Computed values

intermetallic CsPb7 (R-3m)
functional: PBEsol
E_f: -0.02 eV atom⁻¹

barium iron selenide BaFe2Se4 (I4/m)
functional: r²SCAN
electron density-of-states effective mass: 6.40 m_0
effective electron mass m_n* in the direction of lowest mass: 2.11 m_0
effective electron mass m_n* in the direction of largest mass: 3.03 m_0
interband spacing to the next-higher band at the electron band edge: 0.22 eV
m*_DOS,h: 6.10 m_0
smallest principal effective mass of holes: 0.65 m_0